Calculated properties

Task: estimate the rev-vdW-DF2 result for a 5-atom Cu cluster on α-cristobalite SiO2(101) with 4.9 F per nm² (unreacted with the surface) (remark: the same calculation in r2SCAN+rVV10 missed its lab check; the program warned about an electronic state).
Answer: energy of the heaped or upright form less the flat-lying form 0.07 eV

Q: What does PBEsol give for Gd-doped wurtzite AlN with Gd on 16.7% of cation sites ((0001) thin film, +1% epitaxial strain, one Al40Gd8N48 SQS supercell, lowest unconstrained path found for ferroelectric switching of 48 f.u.) (remark: not checked against measurements)?
A: The ferroelectric switching barrier is 60.9 meV per formula unit.

Q: What does r²SCAN+rVV10 give for Sn adatom on free-standing h-BN monolayer containing a four-atom nanopore (one N and its three nearest neighbours) with O in place of its 6 rim atoms (at the top of the penetration barrier)?
A: The atom–sheet distance, measured from the sheet's mid-plane is 0.77 Å, the q_Bader(Sn) is 0.15 e, the Hirshfeld-partitioned spin magnetization on Sn is 0.09 Bohr magnetons, the total magnetisation is 0 Bohr magnetons, the nearest-neighbor Sn–O distance is 2.66 Å and the nearest-neighbor Sn–B distance is 2.95 Å.

Task: estimate the optB86b-vdW on r²SCAN geometries result for Ag_i in MoSi2 [I4/mmm, #139] (remark: not checked against measurements; may not be converged with the cell's size).
Answer: heat of solution of Ag from bulk silver 6.20 eV

Task: estimate the r²SCAN+rVV10 on rescaled rev-vdW-DF2 geometries result for a layer of atomic O on the Ir(111) surface (5.2 O atoms/nm²) (remark: the same calculation in rev-vdW-DF2 missed its lab check on pure metals).
Answer: mean adsorption energy per O atom (O taken from gaseous H2O minus H2, negative if exothermic) 0.60 eV

Q: What does rev-vdW-DF2 on r²SCAN+rVV10 geometries give for the reaction Si-O + H2O → Si-OH + H-O of one molecule with one Si-O bond in amorphous carbon-doped silicon oxide (SiCOH) with a methyl/Si molar ratio of one third (represented by Si30C10O55H30) (local geometry of one site selected for a low transition state: Si–O 1.62 Å, Si–O–Si 122°, 4 O nearest neighbours at the attacked Si, 2 Si at the leaving O) (remark: not checked against measurements; the glass is a bond-switching model)?
A: The pre-reaction complex (PRC) formation energy from the free gas molecule and the empty glass host is -0.38 eV.

Q: What does HSE06 (partly with r²SCAN force constants) + T-matrix and Boltzmann transport give for W_Ga in zinc blende GaP [F-43m, #216] (defect conc. 1E20/cm3, q = +1, 2 unpaired e⁻, excl. free-carrier scattering) (remark: the same calculation in r2SCAN missed its lab check on dopants that give free carriers; the defect's scattering is probably a little low; leaves out scattering by the defect's spin or reorientation; from a small supercell, whose images affect the defect strongly)?
A: The lattice thermal conductivity κ_L at 300 K for a boundary mean free path of 20 nm is 6.13 W/(m·K), the lattice thermal conductivity κ_L at 300 K for a boundary mean free path of 100 nm is 12.3 W/(m·K) and the lattice thermal conductivity κ_L at 300 K for a boundary mean free path of 1000 nm is 21.7 W/(m·K).

Task: estimate the transition-state theory on rev-vdW-DF2//r²SCAN+rVV10 result for the reaction C5H13O3Si* + H* → C5H14O3Si at a full inhibitor layer of trimethoxy(propyl)silane (bound by Si(nPr)(OMe)3 + H* → SiC5H13O2* + CH4O; 1.8 per nm²) on TiN(111) ending in a complete oxygen layer at the would-be nitrogen sites, with every third O atom bonded to H (1.62 nm² of surface per supercell) (remark: r2SCAN+rVV10 missed its lab check on layers' densities and losses; with estimated vibrations).
Answer: log10[k₊ (s⁻¹)] for the forward reaction at 250 °C -2.6

Q: What does r2SCAN give for an O atom (bonded to 2 In and 1 Ga; to 2 In, 1 Ga and 1 Zn without the defect; 2.75 Å from the defect) at interstitial H (charge -1; as H on metal; nearest metals Zn at 1.6 Å, Zn at 1.8 Å, Ga at 2.8 Å, Ga at 3.0 Å and In at 3.1 Å) in amorphous InGaZnO4 quenched at 3 K/ps (remark: such values missed their lab check; a learned potential made the glass; usually not the lowest form at this charge)?
A: The ¹⁷O NMR quadrupolar coupling parameter C_Q is 4.48 MHz and the EFG tensor asymmetry is 0.65.

Task: estimate the r²SCAN with HSE06 band edges result for Cl on O's site in monoclinic ZrO2 [P21/c] (on the 4e site with 3 Zr + 1 O neighbours at a mean 2.21 Å) (remark: a further charge may be stable; this method missed its lab check).
Answer: q_max (stable charge states) 1 e and lowest stable charge state q 0.00 e

Q: What does ωB97M-V//r²SCAN+rVV10 give for the reaction Zr* + F* + HCl(g) → ZrCl* + HF(g) at a top Zr atom (originally bonded to 6 F) on (100) crystal plane of beta-phase ZrF4, as a surface (periodic surface cell, 1.54 nm² in area) (remark: not checked against measurements)?
A: The ΔE of ligand uptake is 0.27 eV.

Task: estimate the rev-vdW-DF2 result for layer of Br adatoms on the Al-terminated (110) surface of Al3Ta (slab area 1.4 × 10⁻¹⁴ cm² per cell) (remark: not checked against measurements; the surface itself rearranges; lies above a mixture of thinner and denser layers in rev-vdW-DF2).
Answer: mean reaction energy per adsorbate for forming the adlayer from Br2(g), at 7.2 nm⁻² -1.91 eV